Hf3TiAs4 [P3m1] | GGA-PBEsol | a-axis length: 3.717 angstrom | lattice parameter c: 12.48 angstrom | crystal density: 9.820 g/cm^3 | average nearest-neighbor distance: 2.614 angstrom | closest atom–atom distance: 2.513 angstrom
Al6C3N2 [R-3m, No. 166], silicon substitutional on aluminum (next to 1 C and 3 N), 1 in 24 | HSE | calculated largest gap near EF: 0.522 eV | calculated gap between the highest occupied and lowest unoccupied levels: 0.000 eV